Simulation summary

r²SCAN run on PdPt2Au9 in P4/mmm finished: Bader partial charge averaged over Pd sites = 0.08 e, Bader partial charge averaged over Pt sites = -0.11 e, Bader partial charge averaged over Au sites = 0.02 e
r2SCAN+rVV10 run on triclinic C₁₁H₁₆ClNO₃ in P1̄ finished: Bader partial charge averaged over C sites = 0.14 e, Bader partial charge averaged over H sites = 0.27 e, Bader partial charge averaged over O sites = -1.25 e, Bader partial charge averaged over N sites = -1.38 e, Bader partial charge averaged over Cl sites = -0.76 e
r2SCAN+rVV10 run on monoclinic Pb₆As₂PI₃ in C2/m finished: Bader partial charge averaged over Pb sites = 0.78 e, Bader partial charge averaged over As sites = -0.96 e, Bader partial charge averaged over P sites = -1.07 e, Bader partial charge averaged over I sites = -0.56 e
r²SCAN run on orthorhombic GaAuAg₁₄ in Amm2 finished: Bader partial charge averaged over Ag sites = 0.01 e, Bader partial charge averaged over Au sites = -0.44 e, Bader partial charge averaged over Ga sites = 0.35 e
r²SCAN run on Cu3P11 in Cm finished: Bader partial charge averaged over Cu sites = 0.33 e, Bader partial charge averaged over P sites = -0.09 e
r²SCAN run on monoclinic Zn₆Pt₅Ni in P2/m finished: Bader partial charge averaged over Ni sites = -0.01 e, Bader partial charge averaged over Pt sites = -0.73 e, Bader partial charge averaged over Zn sites = 0.61 e
r²SCAN run on stannite Cu2MnSnS4 in I-42m finished: Bader partial charge averaged over Cu sites = 0.54 e, Bader partial charge averaged over Mn sites = 1.20 e, Bader partial charge averaged over Sn sites = 1.52 e, Bader partial charge averaged over S sites = -0.95 e
r2SCAN+rVV10 run on PbIn2PaCl8 in P2/m finished: Bader partial charge averaged over Pb sites = 1.37 e, Bader partial charge averaged over In sites = 0.82 e, Bader partial charge averaged over Pa sites = 2.49 e, Bader partial charge averaged over Cl sites = -0.69 e
r²SCAN run on BaPd2BiAs in P21/m finished: Bader partial charge averaged over Ba sites = 1.31 e, Bader partial charge averaged over Pd sites = -0.45 e, Bader partial charge averaged over Bi sites = -0.04 e, Bader partial charge averaged over As sites = -0.36 e
r²SCAN run on tetragonal Ga₅CoEr in P4/mmm finished: Bader partial charge averaged over Er sites = 1.40 e, Bader partial charge averaged over Co sites = -0.57 e, Bader partial charge averaged over Ga sites = -0.17 e
r²SCAN run on orthorhombic In₃Ti₃Zr₂ in Immm finished: Bader partial charge averaged over Zr sites = 0.56 e, Bader partial charge averaged over Ti sites = 0.73 e, Bader partial charge averaged over In sites = -1.10 e
r²SCAN run on Sm10Au3As8O10 in I4/m finished: Bader partial charge averaged over Sm sites = 2.06 e, Bader partial charge averaged over Au sites = -0.53 e, Bader partial charge averaged over As sites = -0.62 e, Bader partial charge averaged over O sites = -1.40 e
r²SCAN run on tetragonal InAu₄Ba₂Ge₃ in P4̄m2 finished: Bader partial charge averaged over Ba sites = 1.32 e, Bader partial charge averaged over Au sites = -0.82 e, Bader partial charge averaged over In sites = 0.47 e, Bader partial charge averaged over Ge sites = 0.06 e
r²SCAN run on hexagonal Ti₄AsN₃ in P6₃/mmc finished: Bader partial charge averaged over Ti sites = 1.69 e, Bader partial charge averaged over As sites = -1.21 e, Bader partial charge averaged over N sites = -1.85 e
r2SCAN+rVV10 run on C12H12ClN3O5 in P-1 finished: Bader partial charge averaged over C sites = 0.37 e, Bader partial charge averaged over H sites = 0.12 e, Bader partial charge averaged over O sites = -0.91 e, Bader partial charge averaged over N sites = -0.37 e, Bader partial charge averaged over Cl sites = -0.29 e
r²SCAN run on cubic Fe₂W in Fd3̄m finished: Bader partial charge averaged over W sites = 0.24 e, Bader partial charge averaged over Fe sites = -0.12 e